DFT results

1. rhombohedral COS (space group R3m), at p = 2 GPa: DFT-LDA volume per atom 15.8 Å³/atom
2. Co6NiGe4 (space group P3m1): DFT (PBEsol) net spin moment 0.27 Bohr magnetons per atom